Q: What does r2SCAN give for a (010)-oriented surface of LiBO$_{2}$ (lithium metaborate) in P2$_{1}$/c, #14 (10.9 Å thin film)?
A: The ionization energy is 6.7 eV.

Task: estimate the PBEsol result for a (10$\bar{1}$0)-oriented surface of CsCaBr$_{3}$ (cesium calcium tribromide) in P6$_{3}$/mmc, #194 (20.0 Å thin film).
Answer: ionization energy 6.1 eV

Q: What does PBE+D3(BJ) give for a 2D form of ordered Zr$_{0.25}$Ti$_{0.75}$NCl in Cmm2, #35 (2 monolayers) (remark: doubtful)?
A: The ionization energy is 6.6 eV.

As measured, CdTe (F-43m) has an ionisation energy of 5.8 eV.
Q: What does r2SCAN give for a (11$\bar{2}$0)-oriented surface of hexagonal cadmium(II) telluride (11.6 Å thin film)?
A: The ionization energy is 5.6 eV.